We ran DD-PBE0 on HSE06 geometries on C on O's site next to Ga on Zr's site in monoclinic ZrO2 in P21/c (charge +2, spin 1/2, on the O site with 3 Zr at a mean 2.09 Å, about C1 symmetry, nucleus: Zr with 7 O at 2.05 to 2.30 Å, 3.47 Å from the atom with the most spin) (remark: the isotropic part is numerically unsure by about 3 MHz; the isotropic part lacks core polarization) and found that its ⁹¹Zr isotropic hyperfine coupling constant is -13.6 MHz.